First-principles data

Task: estimate the DFT (PBEsol) result for 8H-ZnS in P6₃mc, no. 186 (-1.5% biaxial strain in the (0001) plane).
Answer: strain perpendicular to the (0001) plane 0.986 %

Q: What does PBE+D3(BJ) give for BiSb₃SeTe₅ in R3m, no. 160 (-1% biaxial strain in the (0001) plane)?
A: The strain perpendicular to the (0001) plane is 1.158 %.